Computed values

PBE+D3(BJ) gives Sn3S2Se4 (C2/m) (+1% biaxial strain in the (100) plane) a d<sub>max</sub> from Sn to its first coordination shell of 2.731 angstrom and a relative change in the (100) interplanar spacing of -1.008 %.
GGA-PBEsol predicts that orthorhombic Ba<sub>2</sub>TiSnO<sub>6</sub> (Pmm2, No. 25) has a d<sub>max</sub> from Sn to its first coordination shell of 2.086 angstrom.
GGA-PBE gives orthorhombic SnGeO<sub>4</sub> (Pmn2<sub>1</sub>, No. 31) a d<sub>max</sub> from Sn to its first coordination shell of 2.108 angstrom.
GGA-PBE predicts that ZnSnCTe (I212121) (+1% biaxial strain in the (001) plane) has a d<sub>max</sub> from Sn to its first coordination shell of 2.239 angstrom and a relative change in the (001) interplanar spacing of -0.860 %.